DFT results

transition-state theory on optB88-vdW//r2SCAN+rVV10 run on amorphous HfO2 film surface with an areal OH density of 6.7/nm², diethylzinc adsorbed, lateral cell area 1.19 nm², under 10 Pa of gas (remark: not checked against measurements; one patch of a glass that a learned potential made) finished: log10 of the equilibrium fractional coverage by the intact molecule, ignoring reactions (250 °C) = -4.1
transition-state theory on rev-vdW-DF2//r2SCAN+rVV10 run on pristine TiN(100), H2 adsorbed on a full inhibitor layer of octylphosphonic acid (bound by OctPO3H2 → PC8H18O3* + ½ H2; 5.0 per nm²), lateral cell area 1.78 nm², under 10 Pa of gas (remark: r2SCAN+rVV10 missed its lab check on layers' densities and losses) finished: log10 of the equilibrium fractional coverage by the intact molecule, ignoring reactions (250 °C) = -10.0